{"formula": "Cs2Rb2OAt2", "sg": "I4/mmm, No. 139", "xc": "DFT (r2SCAN)", "E_f [eV per atom]": -1.55}
{"formula": "ZrAgCu4", "sg": "F-43m, No. 216", "xc": "MACE-MPA-0 (machine-learned potential)", "E_f [eV per atom]": -0.16}
{"formula": "HfIr2Si2", "sg": "I4/mmm, No. 139", "xc": "TM", "E_f [eV per atom]": -0.92}
{"formula": "TaVO5", "sg": "P-1, No. 2", "xc": "DFT (PBEsol)", "E_f [eV per atom]": -2.57}